NiCu5(010) surface (space group Cmmm), 15.9 Å film by MACE-MPA-0 (machine-learned potential) => surface energy σ 1.41 J m-2
zinc-blende GaSb (space group F-43m), (110) surface, 11.0 Å film by r2SCAN => surface energy σ 0.57 J m-2
matlockite-type BaFCl(100) surface (space group P4/nmm), 4.4 Å film by rev-vdW-DF2 (remark: doubtful: it includes the strain energy of another functional's geometry) => surface energy σ 0.46 J m-2
MgZn3O4 (space group Cm), (010) surface, 6.5 Å film by r2SCAN (remark: doubtful: it includes the strain energy of another functional's geometry) => surface energy σ 1.25 J m-2
TiMo(100) surface (space group Cmmm), 4.8 Å film by LDA => surface energy σ 2.99 J m-2
anatase hafnium dioxide(100) surface (space group I4_1/amd), 8.0 Å film by CHGNet 0.3.0 (machine-learned potential) => surface energy σ 0.87 J m-2
Ta2Se(100) surface (space group P4/nmm), 6.7 Å film by r2SCAN (remark: doubtful: it includes the strain energy of another functional's geometry) => surface energy σ 2.03 J m-2
In4NP2As(11-20) surface (space group R3m), 10.1 Å film by RPBE (remark: doubtful: it includes the strain energy of another functional's geometry) => surface energy σ 0.26 J m-2